Computed values

With HSEsol, we obtain for BaAuMg2Si in I4mm (on the lattice of BaAuIn2Si) a computed band gap of 0.00 eV.

With GGA-PBEsol, we obtain for monoclinic Rb4SiCN4 in C2/m (cell parameters taken from K4SiCN4) a lowest optical phonon at the zone centre (negative if imaginary) of 29.68 cm⁻¹, a mean electronic relative permittivity of 3.397 and a long-wavelength refractive index (mean over directions) of 1.843.

With GGA-PBEsol, we obtain for tetragonal Ag2TeI4 in I4/m (-1.6% (100) biaxial strain) a volume of 33.8 Å³ per atom.

Calculations on trigonal Cd3SSe2 in P3m1 with PET-OMAD-S (machine-learned potential) yield a volume of 27.0 Å³ per atom.

Calculations on chalcopyrite ZnSnP2 in I-42d with r²SCAN yield a volume of 22.6 Å³ per atom.

With optB86b-vdW, we obtain for MgHg2Se3 in Cmc21 (remark: doubtful: the gap is so narrow that the bands may be inverted) a mean electron effective mass of 0.03 electron masses.

With SCAN+rVV10, we obtain for trigonal CsZnScF6 in P312 a volume of 18.2 Å³ per atom.

Calculations on orthorhombic LaLuAg2Cu2Zn6 in Imm2 (+1.6% (010) biaxial strain) with SevenNet-l3i5 (machine-learned potential) yield a volume of 18.2 Å³ per atom.

Calculations on orthorhombic InB3Sb2As2 in Amm2 (-3% (001) biaxial strain) with MACE-MPA-0 (machine-learned potential) yield a volume of 19.0 Å³ per atom.

With HSE06, we obtain for Si4S7O in P1 (on the lattice of Ge4S7O) a computed smallest direct gap of 4.041 eV.

Calculations on Ti2CuAl in Pmmm with EAM (force field) (remark: doubtful: it relaxed to a cell whose proportions differ from the given one's by over 8%) yield a lowest optical phonon at the zone centre (negative if imaginary) of 106.2 cm⁻¹.

With PET-OMat-S (machine-learned potential), we obtain for monoclinic PbZn3SSe3 in Cm a shear modulus (Hill average) of 10.21 GPa, a Young's modulus (Hill average) of 27.95 GPa, a Poisson's ratio (Hill average) of 0.369, a longitudinal speed of sound in a polycrystal of 3.011 km/s, a transverse speed of sound in a polycrystal of 1.370 km/s and an elastic Debye temperature of 155.9 K.